Computed values

When Nd(HSeO3)(SeO3)·2H2O in P212121 is calculated with r2SCAN+rVV10, the electron effective mass along c is 3.0 mₑ, the electron effective mass along [010] is 3.2 mₑ and the electron effective mass along the a axis is 4.4 mₑ.
When Pb3Zn3WO6(PO4)2 in P321 is calculated with HSE, the calculated minimum direct energy gap is 4.57 eV, the calculated band gap including spin-orbit coupling is 4.36 eV and the calculated minimum direct band gap with spin-orbit coupling is 4.44 eV.
We ran r²SCAN on rhombohedral BiSc₂S in R3̄m, rhombohedral and found that its elastic shear modulus is 48.1 GPa, its Young's modulus is 120 GPa, its Poisson ratio (ν) is 0.25, its ρ_calc is 6.26 g/cm3, its K is 80.0 GPa and its universal anisotropy is 0.63.
We ran r2SCAN+rVV10 on monoclinic Bi₂AcCs₃Te₆ in C2/m, monoclinic and found that its Cs 5p orbital occupancy per atom is 6.0, its mean energy of the filled cesium 5p states measured from the valence band edge is -8.26 eV, its Bi 6s orbital occupancy per atom is 2.0, its mean energy of the filled bismuth 6s states measured from the valence band edge is -10.00 eV, its Bi 6p orbital occupancy per atom is 2.4 and its Ac 6d orbital occupancy per atom is 1.8.
We ran r2SCAN+U shifted to the HSE06 gap on triclinic V₄OF₁₁ in P1, triclinic and found that its n_∞ is 1.75, its ε_inf is 3.05, its index of refraction n for 589 nm light is 1.84, its long-wavelength Δn is 0.269, its birefringence at 589 nm is 0.358 and its V-number is 7.0.
We ran r²SCAN on rhombohedral Zn₁₇Tm₂ in R3̄m, rhombohedral and found that its real part of the dielectric constant at a wavelength of 633 nm is -1.2 and its imaginary part of the dielectric constant at a wavelength of 633 nm is 28.
When K3PaSe8 in I-42m is calculated with r2SCAN+rVV10, the V_zz(Pa) is -17.2 ×10²¹ V/m² and the EFG asymmetry (Pa) is 0.00.
We ran r²SCAN on orthorhombic HgP₂ in Pna2₁, orthorhombic and found that its elastic shear modulus is 32.7 GPa, its Young's modulus is 83.5 GPa, its Poisson ratio (ν) is 0.28, its ρ_calc is 6.30 g/cm3, its K is 62.2 GPa and its universal anisotropy is 0.28.
When MnSc2ZrS6 in R3 is calculated with r²SCAN, the elastic stiffness C11 is 127 GPa, the elastic stiffness C12 is 62.5 GPa, the elastic stiffness C13 is 58.8 GPa, the elastic stiffness C33 is 132 GPa, the elastic stiffness C44 is 38.9 GPa and the elastic stiffness C14 is -2.3 GPa.
We ran r2SCAN shifted to the HSE06 gap on monoclinic HgS₂O₇ in P2₁/c, monoclinic and found that its n_b(589 nm) is 1.70, its refractive index at 589 nm at 43° to the c axis is 1.70 and its refractive index at 589 nm for light polarized at 13° to a is 1.72.
When monoclinic BaB₄O₆F₂ in P2₁/c, monoclinic is calculated with r²SCAN, the V_zz(Ba) is 6.15 ×10²¹ V/m², the EFG asymmetry (Ba) is 0.83, the modulus of the barium nuclear quadrupole coupling e²Qq/h is 35.1 MHz and the highest NQR transition frequency for Ba is 19.5 MHz.
We ran r²SCAN on tetragonal Pd₁₂Mg₃Sb in P4/mmm, tetragonal and found that its absorption cross section per unit volume of a small sphere in water from 400 to 700 nm is 16 μm²/μm³ and its absorption cross section per unit volume of a small sphere in water from 700 to 1350 nm is 4.6 μm²/μm³.
When orthorhombic Ru₂Ba₃O₇ in Cmmm, orthorhombic is calculated with r2SCAN+rVV10, the magnetic moment per atom is 0.35 μB/atom.
When tetragonal Zn₂Rh₂Sr in I4/mmm, tetragonal is calculated with r²SCAN, the reflectance at a wavelength of 450 nm is 56 %, the reflectance at a wavelength of 550 nm is 57 %, the reflectance at a wavelength of 633 nm is 57 % and the reflectance at a wavelength of 650 nm is 57 %.
When TlPu3O9 in P-1 is calculated with r2SCAN+U, the distance to the convex hull is 196 meV atom⁻¹ and the ρ_calc is 8.07 g/cm3.
When ω-hafnium metal is calculated with r²SCAN, the ħω_p is 3.54 eV, the RMS Fermi velocity is 4.02 ×10⁵ m/s, the resistivity–mean free path product (ρλ) is 16.7 ×10⁻¹⁶ Ω m², the minimum plasma energy ħω_p is 3.40 eV, the maximum Drude plasma frequency is 3.60 eV and the best-axis ρλ is 15.9 ×10⁻¹⁶ Ω m².
When monoclinic CrSr₂O₄ in P2₁/c, monoclinic is calculated with r2SCAN+U, the Θ_CW is -1.6 K.
When trigonal Co₂FeTi₃ in P3̄m1, trigonal is calculated with r²SCAN (remark: metallic, and in good metals electrons carry most of the heat), the B/G ratio is 1.69, the longitudinal speed of sound is 6.41 km s⁻¹, the shear wave velocity is 3.69 km s⁻¹, the mean sound velocity v_m is 4.10 km s⁻¹, the Debye temperature θ_D is 515 K and the minimum lattice thermal conductivity is 1.4 W/(m K).
We ran r2SCAN+rVV10 on tetragonal BiCa₂Rb₂As in P4mm, tetragonal and found that its hole effective mass in the ab plane is 1.7 mₑ.
When rhombohedral PdY₇Br₁₂ in R3̄, rhombohedral is calculated with r2SCAN+rVV10, the calculated minimum direct energy gap is 0.33 eV.
When cubic SnZn₆Ca₁₂ in Im3̄, cubic is calculated with r²SCAN, the g(E_F) is 0.51 per eV per atom.
When orthorhombic CuPt₃Ca₃As₄ in Pmmm, orthorhombic is calculated with r²SCAN, the Ca 3d partial density of states at the Fermi level per eV per Ca atom is 0.16, the Pt 5d partial density of states at the Fermi level per eV per Pt atom is 0.19, the Cu 3d partial density of states at the Fermi level per eV per Cu atom is 0.099, the As 4s partial density of states at the Fermi level per eV per As atom is 0.018 and the As 4p partial density of states at the Fermi level per eV per As atom is 0.26.
We ran r2SCAN+rVV10 on trigonal NpBaNaBr₆ in P3̄1c, trigonal and found that its energy offset ΔE to the next same-spin valence band is 0.00 eV and its energy separation between the spin-up and spin-down valence-band maxima is 2.10 eV.
We ran r²SCAN on GdCo9Si2 in I41/amd and found that its Gd 5d orbital occupancy per atom is 2.4, its gadolinium 5d band centre (filled states only, Fermi level at zero) is -2.79 eV, its Gd 4f orbital occupancy per atom is 7.0, its gadolinium 4f band centre (filled states only, Fermi level at zero) is -4.84 eV, its Co 3d orbital occupancy per atom is 7.8 and its cobalt 3d band centre (filled states only, Fermi level at zero) is -2.56 eV.